Simulation summary

compound, system, observed, theory, remark, result
wurtzite ZnSe, -, "ZnSe (zincblende, F-43m): static permittivity 9.2", PBE, doubtful, static dielectric constant 10.4
Sb2Te2S, sheet, -, PET-MAD-S 1.6 (machine-learned potential), -, formation energy -0.18 eV/atom